1T-niobium ditelluride (space group P-3m1, no. 164) by DFT (LDA) → density of states within about 0.4 eV of the Fermi level 0.608 states/eV per atom
Sc2Pt4AlGe (space group Amm2), (010) surface, 3.5 Å film by DFT-r2SCAN → work function 3.15 eV